First-principles data

Crystal; Symmetry; Case; Theory; Remark; Result
B2 RuAl; Pm-3m; neutral Ru-on-Al antisite, 32-atom cell; GGA-PBEsol; -; density of states within about 0.4 eV of the Fermi energy 0.814 states/eV per atom
CuYAs2; P4/nmm, tetragonal; Sn_As center (4-fold site), 1 of 16 replaced; r²SCAN; -; density of states within about 0.4 eV of the Fermi energy 0.271 states/eV per atom
Sn2Au7Cs4; R-3m, rhombohedral; Ag_Au center (6-fold site), 1 of 14 replaced; GGA-PBE; -; density of states within about 0.4 eV of the Fermi energy 0.243 states/eV per atom
TaZrC2; P4/mmm, tetragonal; -; GGA-PBE; doubtful; "density of states within about 0.4 eV of the Fermi energy 0.289 states/eV per atom; excess enthalpy over a mechanical mixture of Fm-3m TaC and Fm-3m ZrC -5.642 meV per atom"
ReHfS2Se2; P-6m2, hexagonal; As_S center, 1 of 8 replaced; PBE+D3(BJ); -; density of states within about 0.4 eV of the Fermi energy 0.411 states/eV per atom
ZrSiO; P4/nmm, tetragonal; neutral v_Si center, 24 atoms per supercell; GGA-PBE; -; density of states within about 0.4 eV of the Fermi energy 0.303 states/eV per atom
Hf2CS; R-3m, rhombohedral; -; MS2; doubtful; density of states within about 0.4 eV of the Fermi energy 0.278 states/eV per atom
NiCo3Si8; I4/mmm, tetragonal; Fe_Ni center, 1 of 4 replaced; GGA-PBE; -; density of states within about 0.4 eV of the Fermi energy 0.326 states/eV per atom
TiZrSi4; F222, orthorhombic; Hf_Zr center, 25% Hf-doped; DFT-LDA; -; density of states within about 0.4 eV of the Fermi energy 0.357 states/eV per atom
AlB2-type YB2; P6/mmm, hexagonal; Cl_B center, (0001)-oriented, in-plane biaxial strain of -1%, 1 of 16 sites doped; DFT-LDA; -; density of states within about 0.4 eV of the Fermi energy 0.268 states/eV per atom
Y2CuGa8; Cmmm; -; GGA-PBE; -; density of states within about 0.4 eV of the Fermi energy 0.369 states/eV per atom
NiPdPtFe; Pmmm, orthorhombic; -; DFT-LDA; -; "density of states within about 0.4 eV of the Fermi energy 1.059 states/eV per atom; spin polarisation in the vicinity of the Fermi level -45.31 %; maximum spin magnetic moment on a single atom 3.023 μ_B"